At the DFT (r2SCAN) level, a scandium dopant on an yttrium site (Sc_Y) (6-fold site) in Y7RuI12 (space group R-3, no. 148) (1 of 14 replaced) shows a lattice constant a of 15.60 Å, a lattice constant c of 10.75 Å, a mean distance from the doped site to its 6 nearest neighbours of 2.991 Å and a change in volume per atom of -1.394 %.